amorphous InGaZnO4 cooled from the melt at 3 K/ps, Zn atom (bonded to 4 O; to 5 O without the defect; 2.53 Å from the defect) at an O vacancy holding two H (charge +2; as one H on metal and a hydroxyl; the missing O was bonded to 1 In, 1 Ga and 1 Zn; nearest metals In at 2.0 Å, Ga at 2.0 Å, Zn at 2.5 Å, Zn at 2.9 Å and Ga at 2.9 Å); LAK on r2SCAN geometries (remark: such values missed their lab check; a learned potential made the glass); quadrupole coupling C_Q of ⁶⁷Zn 17.2 MHz
amorphous InZnO_x (In/Zn = 1/3), Zn atom (bonded to 4 O; 3.96 Å from the defect) at interstitial H (charge -1; as a hydroxyl; nearest metals In at 2.4 Å, Zn at 2.5 Å, Zn at 2.6 Å, Zn at 2.8 Å and Zn at 2.9 Å); LAK on r2SCAN geometries (remark: such values missed their lab check; a learned potential made the glass; it may ionize in a larger cell; metals trap two of the electrons, and in HSE06 such forms are almost never as stable as charge +1; includes a lasting rearrangement of the glass); quadrupole coupling C_Q of ⁶⁷Zn -28.0 MHz
a-InGaZnO (In:Ga:Zn = 2:1:1), Zn atom (bonded to 4 O; to 5 O without the defect; 3.06 Å from the defect) at interstitial H (charge +1; as a hydroxyl; nearest metals Zn at 2.3 Å, Ga at 2.4 Å, Zn at 2.9 Å, Zn at 3.0 Å and In at 3.0 Å); r²SCAN (remark: such values missed their lab check; a learned potential made the glass; the structure isn't a minimum in HSE06); quadrupole coupling C_Q of ⁶⁷Zn -14.7 MHz; field-gradient asymmetry η 0.15
a-InGaZnO (In:Ga:Zn = 1:1:2), Zn atom (bonded to 4 O; 3.07 Å from the defect) at an O vacancy holding one H (charge -1; as H on metal; the missing O was bonded to 2 Ga and 1 Zn; nearest metals In at 1.8 Å, Zn at 2.1 Å, Ga at 2.7 Å, In at 3.0 Å and Ga at 3.1 Å); r²SCAN (remark: such values missed their lab check; a learned potential made the glass; it may ionize in a larger cell; metals trap two of the electrons, and in HSE06 such forms are almost never as stable as charge +1); quadrupole coupling C_Q of ⁶⁷Zn -18.3 MHz; field-gradient asymmetry η 0.52
amorphous In-Zn oxide (In:Zn = 1:5), Zn atom (bonded to 4 O; 3.83 Å from the defect) at an O vacancy (charge +2; the missing O was bonded to 4 Zn; nearest metals Zn at 1.9 Å, Zn at 2.0 Å, Zn at 2.1 Å, Zn at 2.5 Å and Zn at 2.9 Å); r²SCAN (remark: such values missed their lab check; a learned potential made the glass); quadrupole coupling C_Q of ⁶⁷Zn -17.4 MHz; field-gradient asymmetry η 0.51
a-InGaZnO (In:Ga:Zn = 1:3:6), Zn atom (bonded to 4 O; 3.63 Å from the defect) at an O vacancy (charge 0; the missing O was bonded to 1 In, 2 Ga and 1 Zn; nearest metals Ga at 1.7 Å, Ga at 1.7 Å, Zn at 1.8 Å, In at 2.7 Å and Ga at 3.2 Å); LAK on r2SCAN geometries (remark: such values missed their lab check; a learned potential made the glass); quadrupole coupling C_Q of ⁶⁷Zn 34.1 MHz
a-InGaZnO (In:Ga:Zn = 3:1:2), Zn atom (bonded to 5 O; to 6 O without the defect; 2.55 Å from the defect) at interstitial H (charge -1; as H on metal; nearest metals Zn at 1.6 Å, In at 2.1 Å, Zn at 2.6 Å, Zn at 2.7 Å and Zn at 3.1 Å); HSE06 on r2SCAN geometries (remark: such values missed their lab check; a learned potential made the glass; usually not the lowest form at this charge); quadrupole coupling C_Q of ⁶⁷Zn 20.1 MHz
amorphous In-Ga-Zn oxide (In:Ga:Zn = 1:1:4), Zn atom (bonded to 4 O; 3.57 Å from the defect) at interstitial H (charge -1; as H on metal; nearest metals Zn at 1.6 Å, Zn at 2.0 Å, Zn at 2.5 Å, Zn at 2.7 Å and Zn at 3.1 Å); r²SCAN (remark: such values missed their lab check; a learned potential made the glass; usually not the lowest form at this charge); quadrupole coupling C_Q of ⁶⁷Zn 20.9 MHz; field-gradient asymmetry η 0.89
amorphous GaZnO_x (Ga/Zn = 1/2), Zn atom (bonded to 4 O; 2.83 Å from the defect) at interstitial H (charge -1; as H on metal; nearest metals Ga at 1.6 Å, Zn at 1.8 Å, Zn at 2.8 Å, Ga at 2.9 Å and Ga at 2.9 Å); r²SCAN (remark: such values missed their lab check; a learned potential made the glass; usually not the lowest form at this charge); quadrupole coupling C_Q of ⁶⁷Zn 19.5 MHz; field-gradient asymmetry η 0.55
a-InGaZnO (In:Ga:Zn = 2:1:3), Zn atom (bonded to 5 O at 1.96 to 2.16 Å), no defects, quench #2; HSE06 on r2SCAN geometries (remark: such values missed their lab check; a learned potential made the glass); quadrupole coupling C_Q of ⁶⁷Zn 30.6 MHz
a-InGaZnO (In:Ga:Zn = 5:1:6), Zn atom (bonded to 4 O at 1.95 to 2.00 Å), no defects, quench #4; r2SCAN with semicore states (remark: such values missed their lab check; a learned potential made the glass); quadrupole coupling C_Q of ⁶⁷Zn 22.5 MHz
a-InGaZnO (In:Ga:Zn = 3:1:1), Zn atom (bonded to 4 O; 2.74 Å from the defect) at an O vacancy holding one H (charge +1; as H on metal; the missing O was bonded to 1 In and 3 Zn; nearest metals In at 2.0 Å, Zn at 2.1 Å, Zn at 2.2 Å, Zn at 2.7 Å and Zn at 3.2 Å); HSE06 on r2SCAN geometries (remark: such values missed their lab check; a learned potential made the glass); quadrupole coupling C_Q of ⁶⁷Zn 26.5 MHz
a-InGaZnO (In:Ga:Zn = 1:3:2), Zn atom (bonded to 5 O at 1.93 to 2.38 Å), no defects, quench #3; LAK on r2SCAN geometries (remark: such values missed their lab check; a learned potential made the glass); quadrupole coupling C_Q of ⁶⁷Zn 17.3 MHz
amorphous In-Ga-Zn oxide (In:Ga:Zn = 5:1:3), Zn atom (bonded to 5 O; 2.58 Å from the defect) at interstitial H (charge -1; as H on metal; nearest metals Zn at 1.7 Å, In at 1.8 Å, Zn at 2.6 Å, Zn at 3.1 Å and Ga at 3.2 Å); r²SCAN (remark: such values missed their lab check; a learned potential made the glass; usually not the lowest form at this charge); quadrupole coupling C_Q of ⁶⁷Zn 19.2 MHz; field-gradient asymmetry η 0.21
amorphous InZnO_x (In/Zn = 1/1), Zn atom (bonded to 5 O; to 4 O without the defect; 2.14 Å from the defect) at interstitial H (charge -1; as a hydroxyl; nearest metals Zn at 2.2 Å, Zn at 2.4 Å, In at 2.6 Å, In at 2.6 Å and In at 2.7 Å); HSE06 on r2SCAN geometries (remark: such values missed their lab check; a learned potential made the glass; metals trap two of the electrons, and in HSE06 such forms are almost never as stable as charge +1; includes a lasting rearrangement of the glass); quadrupole coupling C_Q of ⁶⁷Zn 15.2 MHz